DFT results

According to DFT (r2SCAN), Sr2RhHfO6 (#12) has a zz component of the Hf electric-field-gradient tensor in its principal axis system of 1.82 ×10²¹ V/m², an electric field gradient asymmetry η at the hafnium nucleus of 0.73, a magnitude of the Hf quadrupole coupling constant of 149 MHz and a highest ν<sub>NQR</sub>(Hf) of 30.0 MHz.
At the DFT (r2SCAN) level, Li<sub>4</sub>FeH<sub>6</sub> (No. 229) shows a calculated minimum vertical gap between the valence and conduction bands of 2.24 eV.
According to hybrid DFT (HSE06), K<sub>3</sub>NiO<sub>2</sub> (No. 136) has a calculated bandgap energy of 2.68 eV.
According to r2SCAN+rVV10, yttrium monoxide (No. 164) has an average partial charge on yttrium by Bader partitioning of 1.84 e and an average partial charge on oxygen by Bader partitioning of -1.49 e.